Calculated properties

1. monoclinic Sc6As4TeS (No. 12): PBEsol volume 20.1 Å³ per atom
2. hexagonal Ti4SbN2S (No. 187), (11-20)-oriented surface, 4.8 Å film: r2SCAN+D3(BJ) electronic density of states near the Fermi level (within about 0.2 eV) 0.544 states/eV per atom
3. rhombohedral VB3 (No. 166), neutral boron vacancy (4-fold site), 32-atom cell, V-rich: PBEsol formation energy E_f 1.50 eV
4. orthorhombic Mo2WPt6Cu3 (No. 65): r2SCAN formation enthalpy -0.30 eV atom⁻¹